Relaxed structures from a DFT study of the ligand transfer F* + Al(CH3)3 → CH3* + AlF(CH3)2, which hands CH3 to a top Al atom (originally bonded to 3 O and 3 F; already with 2 CH3 in place of as many F) on fluorinated α-Al2O3(0001), with 15.3 F per nm²

They can include metastable forms and reference structures, such as a clean host or a free molecule. Learned potentials proposed many of the starting structures, and made any amorphous part.

A slab (Al43C5F40H15O42), relaxed in r2SCAN+rVV10 with the first 28 atoms held:
145
Lattice="12.5758 0 0 -6.2879 10.891 0 0 0 25" pbc="T T F"
F 10.91 0.639 6
F 1.387 1.123 6.001
F 3.873 1.349 6.001
F 6.419 2.195 6.001
F 9.472 2.679 6
F -0.618 2.905 6
F 1.928 3.751 6
F 4.981 4.235 6
F 7.466 4.461 6
F -2.563 5.307 6
F 0.489 5.791 6
F 2.975 6.017 6
F 5.521 6.863 6
F -4.002 7.347 6
F -1.516 7.573 6
F 1.03 8.419 6.001
F 4.082 8.903 6
F 6.568 9.129 6
F -3.462 9.975 6
F -0.409 10.459 6
F 2.077 10.684 6
Al 5.391 1.038 6.824
Al 0.899 2.593 6.824
Al 8.984 4.149 6.824
Al 4.492 5.705 6.824
Al 0.001 7.261 6.824
Al -4.491 8.817 6.824
Al 3.594 10.373 6.824
Al 1.797 5.186 7.149
Al -2.696 6.742 7.15
Al 2.692 0.518 7.154
Al 10.782 2.072 7.156
Al 6.29 3.631 7.152
Al 5.392 8.303 7.157
Al 0.9 9.854 7.151
O 4.282 0.078 8.061
O 6.782 0.557 8.065
O 9.61 0.921 8.069
O -0.215 1.629 8.079
O 2.284 2.111 8.066
O 5.115 2.481 8.064
O 7.875 3.185 8.066
O 10.373 3.666 8.066
O 0.62 4.034 8.065
O 3.381 4.742 8.061
O 5.879 5.223 8.066
O 8.704 5.59 8.062
O -1.111 6.302 8.059
O 1.385 6.781 8.057
O 4.217 7.15 8.065
O 6.975 7.858 8.065
O -3.104 8.334 8.06
O -0.277 8.705 8.063
O 2.486 9.41 8.067
O 4.982 9.895 8.081
O -4.771 10.26 8.076
Al 0.003 -0.001 8.928
Al 8.094 1.554 8.878
Al 3.593 3.113 8.873
Al -0.899 4.672 8.871
Al 7.187 6.226 8.877
Al 2.693 7.774 8.868
Al -1.8 9.335 8.871
Al 5.394 1.036 9.419
Al 0.889 2.589 9.428
Al 8.988 4.139 9.428
Al 4.498 5.713 9.427
Al -0.002 7.266 9.416
Al -4.5 8.818 9.427
Al 3.6 10.368 9.434
O 8.364 0.11 10.243
O 3.869 1.671 10.229
O 6.695 2.04 10.238
O 9.207 2.509 10.247
O 2.196 3.59 10.246
O 4.7 4.075 10.241
O 7.464 4.773 10.239
O -2.289 5.164 10.225
O 0.208 5.633 10.224
O 2.953 6.33 10.207
O 5.808 6.71 10.241
O 8.299 7.186 10.237
O -1.518 7.896 10.235
O 1.308 8.265 10.23
O -3.167 9.816 10.216
O -0.677 10.298 10.237
O 11.18 0.469 10.29
O 1.098 0.967 10.258
O -0.619 3.229 10.261
O 3.813 8.744 10.27
O 6.558 9.447 10.26
Al 2.691 0.507 11.115
Al 1.79 5.193 11.142
Al 10.821 2.056 11.214
Al 6.283 3.628 11.158
Al -2.702 6.755 11.152
Al 5.402 8.322 11.212
Al 0.904 9.852 11.157
Al 2.692 7.764 11.45
Al 8.079 1.565 11.461
Al 3.588 3.113 11.468
Al -0.919 4.694 11.455
Al 7.188 6.208 11.464
Al -1.787 9.339 11.464
Al 6.245 10.869 11.585
F 4.19 7.294 12.237
F -4.688 10.483 12.233
F 7.063 0.396 12.302
F 9.566 1.266 12.337
F 2.585 1.93 12.308
F 5.099 2.792 12.307
F 7.585 3.022 12.311
F -1.981 3.565 12.287
F 0.595 4.431 12.32
F 3.089 4.576 12.303
F 6.156 5.059 12.309
F 8.707 5.907 12.3
F -1.39 6.162 12.297
F 1.653 6.631 12.289
F 6.725 7.656 12.329
F -2.828 8.197 12.302
F -0.277 9.018 12.305
F 2.212 9.222 12.315
F -2.257 10.82 12.295
C -0.32 1.607 12.825
H 0.204 2.55 12.757
C 5.187 9.715 12.901
H 4.325 10.356 13.072
H 4.899 8.762 13.33
H 0.422 1.019 13.376
H 11.46 1.703 13.562
H 5.963 9.989 13.625
H -3.928 9.597 14.592
H 6.122 1.171 14.68
H 2.095 2.971 14.822
H 3.794 3.463 14.824
H -0.558 10.345 14.793
C 5.511 0.438 15.212
Al 3.615 0.899 15.172
C 3.072 2.775 15.273
C -4.024 10.382 15.348
H -5.053 10.753 15.322
H 5.872 0.425 16.248
H 2.987 3.071 16.326
H -3.899 9.884 16.317

A slab (Al42C3F39H9O42), relaxed in r2SCAN+rVV10 with the first 28 atoms held:
135
Lattice="12.5758 0 0 -6.2879 10.891 0 0 0 25" pbc="T T F"
F 10.91 0.639 6
F 1.387 1.123 6.001
F 3.873 1.349 6.001
F 6.419 2.195 6.001
F 9.472 2.679 6
F -0.618 2.905 6
F 1.928 3.751 6
F 4.981 4.235 6
F 7.466 4.461 6
F -2.563 5.307 6
F 0.489 5.791 6
F 2.975 6.017 6
F 5.521 6.863 6
F -4.002 7.347 6
F -1.516 7.573 6
F 1.03 8.419 6.001
F 4.082 8.903 6
F 6.568 9.129 6
F -3.462 9.975 6
F -0.409 10.459 6
F 2.077 10.684 6
Al 5.391 1.038 6.824
Al 0.899 2.593 6.824
Al 8.984 4.149 6.824
Al 4.492 5.705 6.824
Al 0.001 7.261 6.824
Al -4.491 8.817 6.824
Al 3.594 10.373 6.824
Al 6.288 3.63 7.144
Al 1.798 5.187 7.147
Al -2.694 6.742 7.148
Al 0.9 9.854 7.147
Al 2.672 0.511 7.163
Al 10.798 2.058 7.161
Al 5.395 8.322 7.163
O 9.576 0.934 8.046
O 2.309 2.132 8.044
O 6.982 7.827 8.044
O 4.277 0.074 8.075
O 6.766 0.551 8.07
O -0.201 1.636 8.083
O 5.12 2.48 8.064
O 7.866 3.193 8.062
O 10.371 3.667 8.071
O 0.631 4.049 8.062
O 3.384 4.753 8.069
O 5.879 5.215 8.062
O 8.714 5.585 8.068
O -1.109 6.298 8.075
O 1.391 6.781 8.075
O 4.216 7.148 8.071
O -3.096 8.325 8.069
O -0.276 8.704 8.074
O 2.468 9.412 8.062
O 4.973 9.901 8.085
O -4.768 10.247 8.091
Al 8.072 1.559 8.868
Al 3.601 3.118 8.866
Al -0.888 4.66 8.873
Al 7.189 6.213 8.867
Al 2.699 7.792 8.873
Al -1.801 9.329 8.87
Al 12.573 0.002 9.129
Al 5.398 1.038 9.414
Al 0.918 2.583 9.4
Al 8.977 4.157 9.409
Al 4.488 5.693 9.409
Al 0.005 7.258 9.433
Al -4.514 8.809 9.409
Al 3.598 10.398 9.405
O 8.34 0.115 10.238
O 11.128 0.503 10.222
O 1.15 1.01 10.21
O 3.889 1.672 10.232
O 6.695 2.037 10.244
O 9.172 2.531 10.225
O -0.601 3.214 10.225
O 2.222 3.612 10.235
O 4.711 4.07 10.241
O 7.465 4.776 10.242
O 5.799 6.674 10.223
O 8.307 7.163 10.236
O 3.808 8.764 10.227
O 6.572 9.383 10.214
O -2.28 5.111 10.27
O 0.224 5.63 10.261
O 3.004 6.359 10.271
O -1.521 7.884 10.255
O 1.303 8.267 10.261
O -3.211 9.815 10.264
O -0.72 10.308 10.276
Al 2.637 0.568 11.001
Al 10.752 2.029 10.986
Al 5.445 8.294 10.988
Al 6.294 3.628 11.158
Al 1.823 5.203 11.168
Al -2.692 6.708 11.163
Al 0.879 9.864 11.168
Al 8.099 1.549 11.475
Al 3.593 3.11 11.466
Al -0.868 4.62 11.479
Al 7.186 6.231 11.472
Al 2.725 7.825 11.48
Al -1.836 9.321 11.473
F 7.06 0.416 12.326
F 9.659 1.231 12.266
F 2.536 1.919 12.255
F 5.106 2.787 12.307
F 7.612 3.019 12.31
F -1.718 3.303 12.325
F 0.656 4.362 12.32
F 3.125 4.568 12.323
F 6.157 5.074 12.308
F 8.686 5.902 12.324
F -1.402 6.064 12.336
F 1.743 6.644 12.34
F 4.291 7.746 12.325
F 6.683 7.736 12.264
F -2.836 8.143 12.305
F -0.328 9.065 12.34
F 2.186 9.273 12.321
H -5.304 10.324 12.409
F -2.508 10.737 12.384
H 0.451 0.743 13.465
C -5.319 10.669 13.455
H 6.606 9.937 13.947
Al -3.589 10.742 14.431
H 4.333 1.792 14.775
H 2.688 2.4 14.927
H -3.36 8.183 14.854
H -1.778 8.952 14.879
C -2.83 9.09 15.149
C 3.334 1.55 15.156
H 3.434 1.497 16.245
H -2.849 9.14 16.243

A slab (Al43C5F40H15O42), relaxed in r2SCAN+rVV10 with the first 28 atoms held:
145
Lattice="12.5758 0 0 -6.2879 10.891 0 0 0 25" pbc="T T F"
F 10.91 0.639 6
F 1.387 1.123 6.001
F 3.873 1.349 6.001
F 6.419 2.195 6.001
F 9.472 2.679 6
F -0.618 2.905 6
F 1.928 3.751 6
F 4.981 4.235 6
F 7.466 4.461 6
F -2.563 5.307 6
F 0.489 5.791 6
F 2.975 6.017 6
F 5.521 6.863 6
F -4.002 7.347 6
F -1.516 7.573 6
F 1.03 8.419 6.001
F 4.082 8.903 6
F 6.568 9.129 6
F -3.462 9.975 6
F -0.409 10.459 6
F 2.077 10.684 6
Al 5.391 1.038 6.824
Al 0.899 2.593 6.824
Al 8.984 4.149 6.824
Al 4.492 5.705 6.824
Al 0.001 7.261 6.824
Al -4.491 8.817 6.824
Al 3.594 10.373 6.824
Al 1.797 5.186 7.149
Al 2.692 0.518 7.154
Al 10.782 2.072 7.156
Al 6.29 3.631 7.152
Al -2.696 6.742 7.15
Al 5.392 8.303 7.157
Al 0.9 9.854 7.151
O 4.282 0.078 8.062
O 6.781 0.556 8.065
O 9.609 0.921 8.069
O -0.215 1.629 8.079
O 2.285 2.111 8.066
O 5.114 2.481 8.065
O 7.875 3.185 8.065
O 10.373 3.666 8.065
O 0.62 4.034 8.065
O 3.38 4.742 8.06
O 5.879 5.224 8.065
O 8.705 5.59 8.062
O -1.111 6.302 8.059
O 1.385 6.781 8.056
O 4.217 7.15 8.066
O 6.975 7.858 8.065
O -3.104 8.335 8.061
O -0.277 8.705 8.063
O 2.486 9.41 8.066
O 4.982 9.895 8.08
O -4.77 10.26 8.077
Al 0.003 -0.001 8.928
Al 8.093 1.555 8.878
Al 3.592 3.115 8.874
Al -0.898 4.671 8.87
Al 7.187 6.226 8.877
Al 2.693 7.775 8.868
Al -1.799 9.335 8.871
Al 5.393 1.037 9.419
Al 0.889 2.588 9.429
Al 8.988 4.138 9.428
Al 4.499 5.713 9.427
Al -0.002 7.265 9.416
Al -4.499 8.82 9.429
Al 3.599 10.367 9.434
O 8.364 0.109 10.244
O 3.869 1.665 10.234
O 6.696 2.039 10.236
O 9.207 2.508 10.247
O 2.197 3.589 10.246
O 4.699 4.074 10.239
O 7.465 4.773 10.237
O -2.288 5.163 10.224
O 0.209 5.632 10.224
O 2.954 6.328 10.208
O 5.808 6.71 10.241
O 8.3 7.187 10.236
O -1.52 7.894 10.232
O 1.31 8.263 10.227
O -3.165 9.818 10.225
O -0.68 10.3 10.241
O 11.179 0.468 10.288
O 1.097 0.966 10.257
O -0.619 3.229 10.259
O 3.813 8.743 10.269
O 6.558 9.447 10.259
Al 2.687 0.509 11.121
Al 1.792 5.191 11.143
Al 10.821 2.056 11.214
Al 6.284 3.63 11.155
Al -2.702 6.752 11.151
Al 5.402 8.322 11.213
Al 0.906 9.851 11.155
Al 8.078 1.565 11.462
Al 3.59 3.108 11.47
Al -0.919 4.693 11.454
Al 7.188 6.208 11.463
Al 2.692 7.762 11.451
Al -1.784 9.331 11.463
Al 6.241 10.868 11.584
F 4.191 7.295 12.238
F -4.691 10.481 12.229
F 7.059 0.396 12.307
F 9.564 1.265 12.337
F 2.581 1.929 12.307
F 5.106 2.789 12.295
F 7.586 3.023 12.31
F -1.983 3.565 12.285
F 0.595 4.429 12.319
F 3.088 4.569 12.308
F 6.156 5.06 12.306
F 8.707 5.904 12.298
F -1.389 6.161 12.296
F 1.655 6.628 12.29
F 6.728 7.657 12.328
F -2.826 8.191 12.303
F -0.269 9.002 12.285
F 2.212 9.223 12.313
F -2.257 10.798 12.335
H 0.203 2.549 12.75
C -0.323 1.608 12.819
C 5.182 9.714 12.897
H 4.304 10.334 13.059
H 4.925 8.758 13.34
H 0.421 1.019 13.365
H 11.46 1.704 13.559
H 5.947 10.017 13.621
H -4.319 9.344 14.536
H 0.095 10.128 14.738
H 5.136 2.349 14.846
H 3.383 2.583 14.795
H -0.99 8.737 14.842
H 1.34 0.008 15.117
Al 3.939 0.056 15.05
C 4.184 1.986 15.239
C -0.814 9.75 15.212
C -4.14 10.17 15.23
H -4.24 9.751 16.239
H 4.179 2.224 16.311
H -0.586 9.651 16.282

A slab (Al43C5F40H15O42), relaxed in r2SCAN+rVV10 with the first 28 atoms held:
145
Lattice="12.5758 0 0 -6.2879 10.891 0 0 0 25" pbc="T T F"
F 10.91 0.639 6
F 1.387 1.123 6.001
F 3.873 1.349 6.001
F 6.419 2.195 6.001
F 9.472 2.679 6
F -0.618 2.905 6
F 1.928 3.751 6
F 4.981 4.235 6
F 7.466 4.461 6
F -2.563 5.307 6
F 0.489 5.791 6
F 2.975 6.017 6
F 5.521 6.863 6
F -4.002 7.347 6
F -1.516 7.573 6
F 1.03 8.419 6.001
F 4.082 8.903 6
F 6.568 9.129 6
F -3.462 9.975 6
F -0.409 10.459 6
F 2.077 10.684 6
Al 5.391 1.038 6.824
Al 0.899 2.593 6.824
Al 8.984 4.149 6.824
Al 4.492 5.705 6.824
Al 0.001 7.261 6.824
Al -4.491 8.817 6.824
Al 3.594 10.373 6.824
Al 1.797 5.186 7.149
Al -2.696 6.742 7.149
Al 2.692 0.518 7.154
Al 10.782 2.071 7.157
Al 6.29 3.631 7.152
Al 5.392 8.303 7.157
Al 0.899 9.854 7.151
O 4.282 0.079 8.062
O 6.782 0.557 8.065
O 9.609 0.921 8.069
O -0.214 1.629 8.081
O 2.285 2.111 8.067
O 5.114 2.48 8.065
O 7.875 3.185 8.066
O 10.373 3.666 8.066
O 0.621 4.034 8.065
O 3.38 4.743 8.061
O 5.879 5.224 8.065
O 8.705 5.59 8.062
O -1.111 6.302 8.059
O 1.385 6.781 8.056
O 4.217 7.151 8.065
O 6.975 7.858 8.065
O -3.104 8.334 8.058
O -0.277 8.705 8.062
O 2.486 9.41 8.067
O 4.982 9.894 8.08
O -4.771 10.261 8.076
Al 8.093 1.554 8.88
Al 3.593 3.114 8.871
Al -0.899 4.672 8.87
Al 7.188 6.226 8.876
Al 2.692 7.775 8.868
Al -1.8 9.335 8.871
Al -6.285 10.889 8.929
Al 5.393 1.036 9.42
Al 0.889 2.587 9.43
Al 8.988 4.138 9.428
Al 4.499 5.715 9.426
Al -0.002 7.266 9.415
Al -4.5 8.818 9.426
Al 3.599 10.369 9.434
O 8.364 0.11 10.244
O 3.866 1.671 10.234
O 6.694 2.039 10.239
O 9.206 2.509 10.248
O 4.7 4.076 10.236
O 7.464 4.774 10.237
O -2.288 5.164 10.224
O 0.209 5.633 10.223
O 2.953 6.331 10.206
O 5.808 6.712 10.24
O 8.299 7.186 10.235
O -1.517 7.894 10.234
O 1.308 8.265 10.231
O -3.168 9.813 10.214
O -0.676 10.297 10.235
O 11.181 0.469 10.288
O 1.103 0.969 10.265
O -0.619 3.229 10.259
O 2.195 3.588 10.25
O 3.813 8.745 10.27
O 6.559 9.448 10.261
Al 2.697 0.502 11.124
Al 1.79 5.195 11.142
Al 10.821 2.056 11.216
Al 6.284 3.631 11.156
Al -2.702 6.753 11.15
Al 5.402 8.323 11.213
Al 0.903 9.853 11.158
Al 8.077 1.565 11.464
Al 3.592 3.115 11.463
Al -0.919 4.694 11.453
Al 7.188 6.21 11.462
Al 2.692 7.764 11.45
Al -1.786 9.335 11.462
Al 6.245 10.87 11.584
F 4.191 7.296 12.238
F -4.689 10.484 12.238
F 7.062 0.397 12.307
F 9.565 1.266 12.338
F 2.606 1.935 12.342
F 5.101 2.802 12.303
F 7.585 3.025 12.311
F -1.983 3.567 12.285
F 0.596 4.432 12.318
F 3.095 4.581 12.297
F 6.155 5.063 12.306
F 8.706 5.905 12.298
F -1.389 6.161 12.296
F 1.654 6.63 12.29
F 6.726 7.658 12.328
F -2.829 8.192 12.298
F -0.277 9.019 12.306
F 2.212 9.222 12.315
F -2.257 10.812 12.286
H 0.22 2.545 12.738
C -0.322 1.613 12.814
C 5.188 9.717 12.903
H 4.324 10.356 13.072
H 4.905 8.764 13.334
H 0.405 1.015 13.372
H 11.464 1.73 13.555
H 5.963 9.998 13.625
H 5.362 0.446 14.569
H -4.184 10.186 14.743
H 1.467 3.522 14.761
H 5.658 2.161 14.858
H 3.095 4.194 14.881
C 5.078 1.298 15.191
Al 3.151 1.616 15.207
C 2.425 3.429 15.279
C 1.949 0.09 15.477
H 0.888 0.352 15.482
H 5.413 1.062 16.209
H 2.232 3.696 16.325
H -4.127 10.53 16.454

A slab (Al43C5F40H15O42), relaxed in r2SCAN+rVV10 with the first 28 atoms held:
145
Lattice="12.5758 0 0 -6.2879 10.891 0 0 0 25" pbc="T T F"
F 10.91 0.639 6
F 1.387 1.123 6.001
F 3.873 1.349 6.001
F 6.419 2.195 6.001
F 9.472 2.679 6
F -0.618 2.905 6
F 1.928 3.751 6
F 4.981 4.235 6
F 7.466 4.461 6
F -2.563 5.307 6
F 0.489 5.791 6
F 2.975 6.017 6
F 5.521 6.863 6
F -4.002 7.347 6
F -1.516 7.573 6
F 1.03 8.419 6.001
F 4.082 8.903 6
F 6.568 9.129 6
F -3.462 9.975 6
F -0.409 10.459 6
F 2.077 10.684 6
Al 5.391 1.038 6.824
Al 0.899 2.593 6.824
Al 8.984 4.149 6.824
Al 4.492 5.705 6.824
Al 0.001 7.261 6.824
Al -4.491 8.817 6.824
Al 3.594 10.373 6.824
Al 1.797 5.185 7.15
Al -2.696 6.742 7.149
Al 2.692 0.518 7.155
Al 10.783 2.071 7.157
Al 6.289 3.63 7.152
Al 5.392 8.303 7.157
Al 0.899 9.855 7.151
O 4.282 0.078 8.061
O 6.782 0.557 8.064
O 9.609 0.921 8.069
O -0.215 1.629 8.081
O 2.284 2.111 8.067
O 5.114 2.481 8.064
O 7.874 3.186 8.066
O 10.372 3.667 8.066
O 0.621 4.034 8.064
O 3.381 4.743 8.061
O 5.88 5.223 8.066
O 8.704 5.591 8.063
O -1.111 6.301 8.059
O 1.385 6.781 8.057
O 4.217 7.151 8.065
O 6.975 7.858 8.066
O -3.105 8.333 8.06
O -0.276 8.705 8.06
O 2.486 9.41 8.067
O 4.982 9.894 8.081
O -4.772 10.26 8.076
Al 0.003 -0.001 8.93
Al 8.093 1.554 8.879
Al 3.592 3.113 8.875
Al -0.897 4.671 8.869
Al 7.186 6.225 8.875
Al 2.693 7.775 8.868
Al -1.8 9.335 8.87
Al 5.391 1.037 9.42
Al 0.89 2.586 9.431
Al 8.987 4.137 9.427
Al 4.497 5.713 9.427
Al 0 7.267 9.413
Al -4.499 8.821 9.429
Al 3.598 10.368 9.434
O 8.363 0.109 10.245
O 3.867 1.672 10.23
O 6.694 2.039 10.238
O 9.205 2.507 10.245
O 2.194 3.592 10.245
O 4.698 4.075 10.238
O 7.469 4.775 10.244
O -2.294 5.166 10.227
O 0.206 5.633 10.224
O 2.952 6.33 10.208
O 5.807 6.713 10.238
O 8.299 7.182 10.242
O -1.515 7.898 10.226
O 1.308 8.265 10.23
O -3.169 9.817 10.214
O -0.675 10.298 10.233
O 11.179 0.468 10.289
O 1.099 0.964 10.264
O -0.62 3.231 10.258
O 3.812 8.745 10.27
O 6.558 9.447 10.262
Al 2.695 0.508 11.136
Al 1.79 5.192 11.142
Al -2.695 6.762 11.133
Al 10.82 2.055 11.212
Al 6.279 3.628 11.157
Al 5.399 8.325 11.212
Al 0.901 9.852 11.159
Al 8.076 1.565 11.463
Al 3.587 3.11 11.47
Al -0.921 4.693 11.455
Al 7.18 6.21 11.46
Al 2.69 7.763 11.45
Al -1.788 9.345 11.462
Al 6.246 10.872 11.586
F 4.19 7.297 12.237
F -4.693 10.481 12.247
F 7.062 0.397 12.308
F 9.563 1.266 12.337
F 2.578 1.94 12.31
F 5.101 2.797 12.306
F 7.587 3.028 12.31
F -1.993 3.565 12.273
F 0.591 4.435 12.322
F 3.087 4.575 12.305
F 6.143 5.063 12.291
F 8.698 5.921 12.341
F -1.397 6.168 12.289
F 1.652 6.63 12.29
F 6.723 7.658 12.33
F -2.834 8.192 12.276
F -0.281 9.016 12.304
F 2.209 9.221 12.316
F -2.254 10.818 12.285
C -0.326 1.612 12.822
H 0.198 2.555 12.751
C 5.18 9.718 12.901
H 4.309 10.349 13.062
H 4.904 8.763 13.332
H 0.419 1.029 13.371
H 11.458 1.711 13.562
H 5.943 10.01 13.63
H -4.137 8.502 14.514
H 10.234 3.831 14.808
H 6.949 4.303 14.764
H -1.239 5.218 14.784
H 6.284 5.936 14.851
H -2.461 8.312 15.034
Al 8.878 6.019 15.052
C -2.159 4.824 15.225
C 7.077 5.284 15.226
C -3.481 7.958 15.198
H -3.769 8.268 16.211
H -1.948 4.679 16.292
H 6.878 5.147 16.298

A slab (Al42C3F39H9O42), relaxed in r2SCAN+rVV10 with the first 28 atoms held:
135
Lattice="12.5758 0 0 -6.2879 10.891 0 0 0 25" pbc="T T F"
F 10.91 0.639 6
F 1.387 1.123 6.001
F 3.873 1.349 6.001
F 6.419 2.195 6.001
F 9.472 2.679 6
F -0.618 2.905 6
F 1.928 3.751 6
F 4.981 4.235 6
F 7.466 4.461 6
F -2.563 5.307 6
F 0.489 5.791 6
F 2.975 6.017 6
F 5.521 6.863 6
F -4.002 7.347 6
F -1.516 7.573 6
F 1.03 8.419 6.001
F 4.082 8.903 6
F 6.568 9.129 6
F -3.462 9.975 6
F -0.409 10.459 6
F 2.077 10.684 6
Al 5.391 1.038 6.824
Al 0.899 2.593 6.824
Al 8.984 4.149 6.824
Al 4.492 5.705 6.824
Al 0.001 7.261 6.824
Al -4.491 8.817 6.824
Al 3.594 10.373 6.824
Al 6.289 3.63 7.143
Al 1.798 5.187 7.147
Al -2.694 6.742 7.148
Al 0.9 9.854 7.147
Al 2.672 0.511 7.163
Al 10.798 2.058 7.161
Al 5.395 8.322 7.163
O 9.576 0.934 8.046
O 2.309 2.131 8.044
O 6.981 7.827 8.044
O 4.277 0.074 8.075
O 6.766 0.551 8.07
O -0.201 1.636 8.083
O 5.12 2.48 8.064
O 7.866 3.193 8.063
O 10.371 3.667 8.071
O 0.631 4.049 8.062
O 3.384 4.753 8.069
O 5.879 5.215 8.062
O 8.715 5.585 8.069
O -1.109 6.298 8.075
O 1.391 6.781 8.075
O 4.216 7.148 8.071
O -3.096 8.325 8.069
O -0.276 8.704 8.074
O 2.468 9.412 8.062
O 4.973 9.901 8.085
O -4.768 10.247 8.091
Al 8.072 1.559 8.868
Al 3.601 3.118 8.866
Al -0.888 4.66 8.873
Al 7.189 6.213 8.866
Al 2.699 7.792 8.873
Al -1.801 9.33 8.87
Al 12.573 0.002 9.129
Al 5.398 1.038 9.414
Al 0.918 2.582 9.4
Al 8.977 4.157 9.409
Al 4.488 5.693 9.409
Al 0.005 7.258 9.433
Al -4.514 8.809 9.409
Al 3.598 10.398 9.405
O 8.34 0.115 10.238
O 11.128 0.502 10.223
O 1.15 1.01 10.211
O 3.89 1.673 10.232
O 6.695 2.037 10.244
O 9.171 2.531 10.225
O -0.601 3.213 10.225
O 2.222 3.612 10.235
O 4.712 4.07 10.241
O 7.465 4.776 10.242
O 5.799 6.674 10.223
O 8.307 7.163 10.236
O 3.808 8.764 10.227
O 6.573 9.383 10.215
O -2.28 5.111 10.27
O 0.224 5.63 10.261
O 3.004 6.359 10.271
O -1.521 7.884 10.255
O 1.303 8.267 10.261
O -3.21 9.814 10.264
O -0.72 10.308 10.276
Al 2.638 0.568 11.001
Al 10.752 2.029 10.986
Al 5.445 8.294 10.988
Al 6.294 3.628 11.157
Al 1.823 5.203 11.168
Al -2.692 6.708 11.163
Al 0.879 9.864 11.168
Al 8.098 1.549 11.475
Al 3.594 3.109 11.466
Al -0.868 4.62 11.479
Al 7.186 6.231 11.472
Al 2.725 7.825 11.48
Al -1.835 9.321 11.473
F 7.059 0.416 12.326
F 9.658 1.231 12.266
F 2.536 1.919 12.255
F 5.106 2.787 12.307
F 7.612 3.019 12.311
F -1.718 3.302 12.325
F 0.656 4.362 12.32
F 3.126 4.568 12.323
F 6.157 5.074 12.309
F 8.686 5.902 12.324
F -1.402 6.064 12.336
F 1.743 6.644 12.34
F 4.291 7.747 12.326
F 6.683 7.736 12.264
F -2.836 8.143 12.305
F -0.327 9.065 12.34
F 2.187 9.274 12.32
H -5.283 10.303 12.423
F -2.505 10.739 12.383
H 0.463 0.746 13.447
C -5.309 10.671 13.461
H 6.609 9.95 13.961
Al -3.579 10.751 14.437
H 4.346 1.798 14.75
H 2.705 2.408 14.93
H -3.337 8.191 14.852
H -1.759 8.97 14.87
C -2.811 9.101 15.147
C 3.355 1.558 15.15
H 3.475 1.509 16.237
H -2.822 9.145 16.242
